Computed values

Calculations on the YLuO<sub>3</sub>(11-20) surface [P6<sub>3</sub>/mmc] (7.3 Å thick layer) with AM05 yield an E<sub>vac</sub> − E<sub>CBM</sub> of 1.27 eV. Calculations on a neutral O vacancy in a sheet of H<sub>2</sub>MnO<sub>2</sub> (35-atom supercell) with GGA-PBEsol (remark: not the ground state; doubtful) yield an E<sub>vac</sub> − E<sub>CBM</sub> of 1.59 eV. With PBE+D3(BJ), we obtain for a two-dimensional (2D) nanosheet of Sn<sub>2</sub>PtS<sub>2</sub>Se<sub>4</sub> [Cm] (2 monolayers) (remark: doubtful) an E<sub>vac</sub> − E<sub>CBM</sub> of 4.91 eV. With GGA-PBEsol, we obtain for a neutral Sn vacancy (next to 4 S and 2 Se) in a sheet of SnSSe (27-atom supercell) (remark: doubtful) an E<sub>vac</sub> − E<sub>CBM</sub> of 4.92 eV. With GGA-PBE, we obtain for the YIn<sub>2</sub>Cu<sub>3</sub>O<sub>6</sub>(010) surface [C2/m] (15.2 Å thick layer) an E<sub>vac</sub> − E<sub>CBM</sub> of 3.77 eV. Calculations on the Ag<sub>3</sub>In<sub>2</sub>BiO<sub>6</sub>(010) surface [C2/m] (15.3 Å thick layer) with PBEsol+D3(BJ) yield an E<sub>vac</sub> − E<sub>CBM</sub> of 3.42 eV. With BLYP, we obtain for a two-dimensional (2D) nanosheet of HfZrS<sub>4</sub> an E<sub>vac</sub> − E<sub>CBM</sub> of 4.98 eV. With HSE06@PBE, we obtain for the (100) surface of Ag2Se [Cmcm] (9.0 Å film) an E<sub>vac</sub> − E<sub>CBM</sub> of 4.60 eV. With MS2, we obtain for a two-dimensional (2D) nanosheet of 3R-MoSe<sub>2</sub> (2 monolayers) (remark: doubtful) an E<sub>vac</sub> − E<sub>CBM</sub> of 3.99 eV. Calculations on the (0001) surface of corundum-type In2O3 [R-3c] (4.9 Å film) with HSE06@PBE yield an E<sub>vac</sub> − E<sub>CBM</sub> of 4.08 eV. Measurements on In2O3 (Ia-3) find an electron affinity of 4.45 eV. Calculations on the (10-10) surface of 2H-SiC [P63mc] (5.3 Å film, hydrogen-capped) with GGA-PBEsol yield an E<sub>vac</sub> − E<sub>CBM</sub> of 1.78 eV. With PBE+D3(BJ), we obtain for a two-dimensional (2D) nanosheet of PtPBr [P3m1] (5 monolayers) (remark: doubtful) an E<sub>vac</sub> − E<sub>CBM</sub> of 4.69 eV.